First-principles data

Compound & Symmetry & System & Theory & Result \\
\hline
orthorhombic scandium silicide (ScSi2) & Cmcm & +1.5% shear, axes [010] and [100] & vdW-DF2 & density of states within about 0.2 eV of the Fermi level 0.400 states/eV per atom \\
KAu2PSe4 & I222 & - & rSCAN & mean electron effective mass 0.77 electron masses \\
Cd2Ta3O8 & C2/m & - & r2SCAN & theoretical band gap 0.0 eV \\
Sc2Cu2Ga & P4/mbm & +2.4% uniaxial strain along [110] & PET-OMat-S (machine-learned potential) & energy relative to the unstrained cell 2.766 meV/atom; uniaxial stress, positive in tension 2.182 GPa \\
rhombohedral tantalum molybdenum carbide (TaMo2C2) & R-3m & - & PBEsol & bulk modulus 305 GPa \\
rhombohedral Au3NbS3Se & R3m & - & r2SCAN & elastic Debye temperature 187.8 K \\
anatase (O2Ti) & - & +0.75% shear, axes [001] and [110] & HSE06 & mean distance to the nearest neighbour 1.928 Å; shortest distance from Ti to its first shell of neighbours 1.928 Å; longest distance from Ti to its first shell of neighbours 1.980 Å \\
cubic zinc nitride (Zn4N) & Pm-3m & - & vdW-DF-cx & density of states within about 0.2 eV of the Fermi level 0.314 states/eV per atom; shear modulus (Hill average) 33.92 GPa; Young's modulus (Hill average) 92.01 GPa; elastic constant C11 147.0 GPa; elastic constant C12 86.60 GPa; elastic constant C44 36.66 GPa \\